Simulation summary

compound  system  method  remark  highest occupied level with respect to that of the wurtzite film, using the anions for alignment [eV]  conduction band minimum relative to that of the wurtzite film, aligned at the anions [eV]
layered hexagonal AlN co-doped with 16.7 cat% Ca and 16.7 cat% Si, held flat  clamped to the wurtzite phase's (0001) plane at +1% biaxial strain, one quasi-random Al32Ca8Si8N48 cell  HSE06 on r²SCAN+rVV10 geometries  not checked against measurements  0.30  0.41
Ca-doped layered hexagonal ZnO (8.33% of cation sites, layers held flat)  clamped to the wurtzite phase's (0001) plane at +1% biaxial strain, one quasi-random Zn44Ca4O48 cell  HSE06 on r²SCAN+rVV10 geometries  not checked against measurements  0.10  0.41